Computed values

Calculations on the surface reaction SiH3N(C(CH3)(NCH3))(CH3)(ads) → SiH2N(C(CH3)(NCH3))(CH3)(ads) + H(ads) on Ru(10-15) with optB88-vdW//rev-vdW-DF2 (remark: not checked against measurements) yield a surface reaction energy ΔE, each adsorbate in its own cell of -0.30 eV.
Calculations on Lu-substituted wurtzite Al0.83Sc0.17N (16.7% cation-site substitution) (zero pressure, one Al32Sc8Lu8N48 SQS) with LDA yield a vL along c at constant D of 7.28 km/s.
Calculations on subsurface oxygen occupying an interstitial position in Al-terminated Al3Ti(110) (O areal density 1.4 nm⁻², energetically preferred site between 2.15 and 5 Å deep) with rev-vdW-DF2 yield a height of the oxygen atom over the uppermost atoms of the pristine surface of -3.75 Å, a nearest-neighbor O–Ti distance of 1.93 Å, a nearest-neighbor O–Al distance of 1.93 Å and a partial charge on O from Bader analysis of -1.80 e.
With HSE06 on r2SCAN geometries, we obtain for a Ga atom (bonded to 5 O at 1.89 to 2.04 Å) (the higher in coupling of 2 such) in amorphous Ga2O3 (defect-free, quenched sample 3) (remark: such values missed their lab check; a learned potential made the glass) a C_Q(⁷¹Ga) of 22.8 MHz.
With PBE0-D3(BJ)//ωB97X-D3(BJ), we obtain for the gas-phase ion-pair formation e⁻ + AuCl(N2) → AuCl⁻ + N2⁺ + e⁻ (remark: not checked against measurements) a thermodynamic energy threshold E_thr at 0 K of 14.91 eV.
Calculations on aqueous Si-O scission with F⁻ as the etching species (Si(OH)2F-OSiH3 cluster for SiO2) (with 3 extra explicit water molecules and 1 M etchant, via an associative route) with B3LYP-D4/C-PCM (remark: this method missed its lab check) yield a G(top) − G(bottom) at 25 °C for the two points that set the ωB97M-V barrier of 50.8 kJ mol⁻¹.
With RPBE on rescaled rev-vdW-DF2 geometries, we obtain for a single P-for-Ir substitution 0.6 Å under the terminating Si plane of IrSi(011) (b < a < c setting, P relaxes off-site) (remark: the same calculation in rev-vdW-DF2 missed its lab check on pure metals; reference state: a whole plane shifted sideways, so it may depend on the slab's size) a solute segregation energy (zero at the corresponding site 3.5 Å deep, negative where this site is more stable) of -0.95 eV.
With transition-state theory on HSE06-D3(BJ)//r2SCAN+rVV10, we obtain for the reaction SiMe3(NHSiMe3) → SiMe3* + NHSiMe3* (SiMe3(NHSiMe3) = hexamethyldisilazane) on amorphous HfO2 with 6.7 OH per nm² (1.19 nm² cell, gas at 10 Pa) (remark: r2SCAN+rVV10 missed its lab check on sticking probabilities; a product has no bond to the surface, and might desorb; one patch of a glass that a learned potential made; the product can fall back, so it assumes a further step that takes 1 s; with estimated vibrations) a base-10 logarithm of the per-site net rate in s⁻¹ at 150 °C, assuming no competing reactions of -4.3, a base-10 logarithm of the per-site net rate in s⁻¹ at 250 °C, assuming no competing reactions of -6.1, a base-10 logarithm of the per-site net rate in s⁻¹ at 350 °C, assuming no competing reactions of -7.8 and a base-10 logarithm of the per-site net rate in s⁻¹ at 450 °C, assuming no competing reactions of -9.0.
With a mean-field microkinetic model on RPBE//rev-vdW-DF2 (worse than guessing on published processes), we obtain for thermal ALD of CoSi2 on Si-terminated CoSi2(111) using Co(iPr-amd)2 followed by SiH3Cl (doses: 10 Pa for 2 s then 100 Pa for 10 s, with 5 s purges, iPr-amd: N,N'-diisopropylacetamidinate) (remark: this model missed its lab check; growth from the precursor alone may be false; the precursor already loosens a ligand as it lands; the model has no sink for the precursor's carbon, so any that stays limits growth; some by-products' volatility is assumed; the precursor may be bound too weakly, as this method favours another spin; saturation is unsure, as dense layers rebuild the surface; no growth of CoSi2; that may be false, as this functional puts deposition too far uphill) a net Co GPC at 100 °C of 0.00 atoms/nm², a net Si GPC at 100 °C of 0.00 atoms/nm², a net Co GPC at 200 °C of 0.00 atoms/nm², a net Si GPC at 200 °C of 0.00 atoms/nm², a net Co GPC at 400 °C of 0.00 atoms/nm² and a net Si GPC at 400 °C of 0.00 atoms/nm².
With r2SCAN+rVV10, we obtain for GaEt3 adsorbed on Si(111), with one CH3 on each top Si atom (molecular adsorption, coverage 0.87 nm⁻²) an adsorption-induced deformation energy of the surface of 0.00 eV, an adsorbate distortion energy of 0.01 eV, an interaction energy of the deformed adsorbate and surface of -0.59 eV and a non-local dispersion part of the adsorption energy of -0.39 eV.
With r2SCAN ΔSCF, we obtain for the nearest metal to an H on metal at an O vacancy holding one H (charge -1; with two electrons trapped on metals) in low-density a-InGaZnO4 model with ρ = 4.75 g·cm⁻³ (remark: not checked against measurements; a learned potential made the glass; without the cell's charged background, about 0.2 eV higher per unit of positive charge; most sites may ionize in a larger cell; some sites include a lasting rearrangement of the glass; most sites are probably less stable than at charge +1) a Ga 2p binding energy minus its mean value in the defect-free film (averaged over 16 Ga sites) of -0.12 eV, a lowest Ga 2p binding energy shift among 16 Ga sites with respect to the Ga average in the defect-free film of -0.57 eV and an Eb(Ga 2p, highest of 16 Ga sites) − Eb(Ga 2p, defect-free film mean) of 0.61 eV.
Calculations on gaseous PCl2(OSiMe3)⁺ (doublet, cation of: dichloro(trimethylsiloxy)phosphine) with ωB97X-D3(BJ) yield a length of the shortest bond between central P and ligand Cl of 1.956 Å, a largest P–Cl separation between centre and ligand of 1.968 Å, a phosphorus–oxygen distance of 1.510 Å, a Cl-P-Cl bond angle of 109 degrees, a smallest ∠(Cl–P–O) of 110 degrees and a maximum Cl-P-O angle of 113 degrees.
Calculations on polar orthorhombic (Pca21) HfO2 with Ca on 3.12% of the cation sites and compensating vacancies on 1.56% of the O sites ((111) film at 0% biaxial strain, one quasi-random Hf31CaO63 cell, single domain, axis 1 the long one and 3 along the polarization as counted from fluorite) with r2SCAN+rVV10 (remark: not checked against measurements) yield a d33,eff of a clamped film along the film normal of -1.88 pm/V.
Calculations on gaseous ZrF3 (name: zirconium trifluoride) with binary-encounter-Bethe (BEB) theory on Hartree-Fock orbitals with an ωB97M-V threshold (remark: not checked against measurements; Hartree-Fock's electronic state may differ from DFT's) yield a Maxwellian EII rate coefficient at kT_e = 2 eV of 2.1e-16 m³/s, a Maxwellian EII rate coefficient at kT_e = 3 eV of 1.2e-15 m³/s, a Maxwellian EII rate coefficient at kT_e = 5 eV of 6.5e-15 m³/s and a Maxwellian EII rate coefficient at kT_e = 10 eV of 3.4e-14 m³/s.
Calculations on the elementary step CH3CHOH* + * → CH2CHOH* + H* on Co(0001) with r2SCAN+rVV10//rev-vdW-DF2 (remark: the same calculation in rev-vdW-DF2 missed its lab check) yield an activation energy from the adsorbed reactant of 0.36 eV.
With RPBE//rev-vdW-DF2, we obtain for the elementary step CH3NHCH2* + * → CH3NHCH* + H* on Ni(111) (remark: not checked against measurements) a surface reaction energy ΔE, each adsorbate in its own cell of 0.01 eV.
Calculations on the reaction N-H* + SiCl4 → N-SiCl3* + HCl on a-Si3N4 with an areal density of 4.3 per nm² for NH2 and 4.3 per nm² for NH (1.16 nm² slab cell, gas phase at 10 Pa) with transition-state theory on optB88-vdW//r2SCAN+rVV10 (remark: r2SCAN+rVV10 missed its lab check on sticking probabilities; includes a surface proton's move; its edge-sharing tetrahedra may be unusually reactive; one patch of a glass that a learned potential made; the slab has a lower form) yield an activation energy of the reaction from the adsorbed state, from the local Arrhenius slope at 250 °C of 0.62 eV and a decadic logarithm of the rate coefficient in s⁻¹ for reaction out of the adsorbed state at 250 °C of 7.0.
With scalar-relativistic PBE0, we obtain for an isolated pair of neutral Be and Sc atoms (lowest electronic state found, relative to the separate atoms) (remark: not checked against measurements) a V(r = 0.07 Å) of 10723.1 eV, a V(r = 0.1 Å) of 6350.9 eV, a V(r = 0.125 Å) of 4478.3 eV, a V(r = 0.15 Å) of 3325.4 eV, a V(r = 0.2 Å) of 2010.8 eV and a V(r = 0.25 Å) of 1294.1 eV.
With B2GP-PLYP-D3(BJ)//ωB97X-D3(BJ), we obtain for the gas-phase dissociative ionization e⁻ + GaMe2(NHtBu) → GaMe2⁺ + NHtBu + 2 e⁻ (remark: not checked against measurements) a thermodynamic energy threshold E_thr at 0 K of 9.63 eV.
Calculations on the gas-phase reaction BH2(NMe2) → BH3 + MeN=CH2 with PBE0-D3(BJ)//ωB97M-V (remark: not checked against measurements; the saddle lies below the separated products) yield an enthalpy of activation at 298 K (one step) of 230.5 kJ mol⁻¹.
Calculations on Ge on Si's site next to Mg on Si's site in α-quartz SiO2 in P3221 (charge -2, atom: O with 1 Ge at 1.68 Å and 1 Mg at 1.92 Å, 1.7 Å from the defect) with PBEsol ΔSCF on r2SCAN geometries (remark: such values missed their lab check) yield an EB(O 1s) − EB(O 1s, perfect crystal) of -3.99 eV.
With G0W0@r2SCAN + r2SCAN relaxation energies, we obtain for the point defect Si_{O} in C-type yttrium oxide (remark: the host's gap may be too narrow; not converged with the cell's size; not checked against measurements) a transition level ε(0/2-) measured from the VBM of 5.17 eV.
With r²SCAN, we obtain for InGaZnO4 (R3m) with Sc on 25% of the Ga sites (3.1×10²¹ cm⁻³) (crystal with Ga and Zn in separate layers, periodic array of neutral dopants, at the undoped r2SCAN lattice, site symmetry 3m) (remark: not checked against measurements) a mean nearest-neighbour distance of scandium of 2.016 Å, a shortest bond length around Sc of 1.985 Å, a maximum nearest-neighbor (NN) distance d_max of Sc of 2.072 Å, a displacement of the Sc atom from its ideal lattice site of 0.03 Å and a mean bond distance between the atom to be replaced and its first neighbours in the perfect host crystal of 1.932 Å.
Calculations on the (B_{Si}–Vac_{C}) defect complex in 4H-silicon carbide in P63mc (4H polytype, charge 0, spin 1/2, on the hexagonal site of C and the quasi-cubic site of Si, about Cs symmetry, nucleus: Si with 4 C at 1.88 Å, 3.04 Å from the atom with the most spin, mean of 2 alike) with DD-PBE0 on HSE06 geometries yield an integrated spin magnetization in the atom's Voronoi volume of 0.018 electrons.